First-principles data

rev-vdW-DF2 run on SiHCl2 on Si-terminated tetragonal MoSi2(112) with 1.8 C6H6 nm⁻² preadsorbed, 1.65 nm² surface supercell finished: shortest bond from adsorbate Si to surface Mo = 2.46 Å, shortest bond from adsorbate Si to surface Si = 2.64 Å, shortest bond from adsorbate H to surface Si = 1.77 Å, longest Cl-Si bond length within the adsorbate = 2.12 Å, Si-H bond length within the adsorbate = 1.67 Å
r2SCAN on HSE06 geometries run on monoclinic HfO2 in P21/c, La on Hf's site next to interstitial Cu, charge +1, spin 1/2, about C1 symmetry, nucleus: O with 1 Cu at 1.91 Å and 3 Hf at 2.13 to 2.20 Å, 1.91 Å from the atom with the most spin (remark: in a test radical the isotropic part was over 25% off the all-electron value) finished: isotropic ¹⁷O hyperfine coupling a = -37.5 MHz, axial ¹⁷O hyperfine coupling b (A∥ = a + 2b) = -19.4 MHz
LAK on r2SCAN geometries run on amorphous In-Ga-Zn oxide (In:Ga:Zn = 2:1:1), O atom (bonded to 3 In and 1 Ga; 2.64 Å from the defect) at an O vacancy (charge 0; the missing O was bonded to 1 In, 2 Ga and 1 Zn; nearest metals Ga at 1.6 Å, Ga at 1.6 Å, In at 2.2 Å, Zn at 2.4 Å and In at 3.7 Å) (remark: such values missed their lab check; a learned potential made the glass) finished: quadrupole coupling C_Q of ¹⁷O = -2.03 MHz
harmonic transition-state theory on rev-vdW-DF2 run on the reaction Cu(hfac)(cod)* → Cu(cyclo[CCH2CH2CHCHCH2CH2CH])(hfac)* + H* on Al-terminated θ-CuAl2(001) precovered with 1.6 CH3CH(CH2)CH3 per nm², 1.83 nm² cell, cod: 1,5-cyclooctadiene, hfac: hexafluoroacetylacetonate (remark: this method missed its lab check on clean surfaces' barriers; the surface itself rearranges; an adsorbed state may be short-lived; it may split as it lands; the layer has a lower arrangement that the search missed; the barrier may be too high, as the path starts above the reactants' lowest state; the barrier may be too low, as DFT didn't follow the whole path; may be too fast, as any rise to the separated fragments isn't counted) finished: log10 of the forward rate constant in s⁻¹ (200 °C) = 3.1, log10 of the forward rate constant in s⁻¹ (300 °C) = 4.7, log10 of the forward rate constant in s⁻¹ (400 °C) = 5.9
r2SCAN meta-GGA run on V_O–N complex near the a-SiO2/a-InGaZnO4 interface, at a depth of 3.3 Å in amorphous InGaZnO4 from interface 1 (remark: one site in one model; the glass itself may hold the carrier; the passivant doesn't stay bonded at the defect; includes a wider rearrangement of the stack; an unsure charge correction; the same calculation in HSE06 missed its lab check) finished: transition level above valence band of amorphous InGaZnO4 (+5/-1) = 1.39 eV
r2SCAN meta-GGA run on amorphous Ga-Zn-O with Ga:Zn = 2:1, O atom (bonded to 1 Ga and 3 Zn; to 2 Ga and 3 Zn without the defect; 2.32 Å from the defect) at an O vacancy holding two H (charge +2; as one H on metal and a hydroxyl; the missing O was bonded to 2 Ga and 2 Zn; nearest metals Ga at 1.9 Å, Zn at 1.9 Å, Ga at 2.4 Å, Zn at 2.5 Å and Zn at 3.3 Å) (remark: not checked against measurements; a learned potential made the glass; without the cell's charged background, about 0.2 eV higher per unit of positive charge; with the core hole its sign may differ) finished: initial-state O 1s binding-energy shift (relative to its element's mean in the defect-free film) = 0.49 eV, initial-state O 1s binding-energy shift (relative to the same atom without the defect) = 0.33 eV
optB88-vdW//rev-vdW-DF2 run on H2O2* → 2 OH* on Cl-precovered Mo(110) (8.9 Cl/nm²), 1.12 nm² surface supercell (remark: the same calculation in rev-vdW-DF2 missed its lab check on clean surfaces' barriers; the barrier may be too high, as the path starts above the reactants' lowest state; the layer rearranges into a higher form than its reference, and a lower one may exist; the saddle is mainly another motion than the bond's breaking) finished: energy of the transition state relative to the gas-phase reactant = 0.71 eV
optB88-vdW//rev-vdW-DF2 run on I(ads) on Mo3Si(110) (Si termination, PF3 precoverage 3.7 nm⁻²), 1.35 nm² surface supercell (remark: the same calculation in rev-vdW-DF2 missed its lab check on clean surfaces) finished: adsorption energy (negative if bound) = -2.40 eV, change in adsorption energy from the clean surface (positive if weaker) = 0.15 eV